Computed values

hexagonal Sn3Ru2Ti3 [P-62m, #189]
functional: r2SCAN
ε″ (interband, 0.5 eV): 50
ε″ (interband, 0.75 eV): 48
ε″ (interband, 1 eV): 49
ε″ (interband, 1.25 eV): 43
ε″ (interband, 1.5 eV): 31
ε″ (interband, 2 eV): 30

orthorhombic In5Pd4Sr2 [Fmmm, #69]
functional: r2SCAN
ε″ (interband, 3 eV): 6.9
ε″ (interband, 5 eV): 4.7

hexagonal GaZr2 [P63/mmc, #194]
functional: r2SCAN
ε″ (interband, 0.5 eV): 26
ε″ (interband, 0.75 eV): 24
ε″ (interband, 1 eV): 24
ε″ (interband, 1.25 eV): 24
ε″ (interband, 1.5 eV): 19
ε″ (interband, 2 eV): 20

orthorhombic Rh3YGe2 [Imma, #74]
functional: r2SCAN
ε″ (interband, 3 eV): 11
ε″ (interband, 5 eV): 7.7

MgPd2Si [Cmcm]
functional: r2SCAN
ε″ (interband, 0.5 eV): 42
ε″ (interband, 0.75 eV): 33
ε″ (interband, 1 eV): 23
ε″ (interband, 1.25 eV): 22
ε″ (interband, 1.5 eV): 24
ε″ (interband, 2 eV): 18

tetragonal Ti8Sb [I4/mmm, #139]
functional: r2SCAN
ε″ (interband, 0.5 eV): 66
ε″ (interband, 0.75 eV): 58
ε″ (interband, 1 eV): 47
ε″ (interband, 1.25 eV): 35
ε″ (interband, 1.5 eV): 31
ε″ (interband, 2 eV): 18

monoclinic Ga2La2Si [C2/m, #12]
functional: r2SCAN
ε″ (interband, 3 eV): 13
ε″ (interband, 5 eV): 8.2

orthorhombic In4PdNiSr2 [Amm2, #38]
functional: r2SCAN
ε″ (interband, 0.5 eV): 53
ε″ (interband, 0.75 eV): 37
ε″ (interband, 1 eV): 34
ε″ (interband, 1.25 eV): 22
ε″ (interband, 1.5 eV): 18
ε″ (interband, 2 eV): 15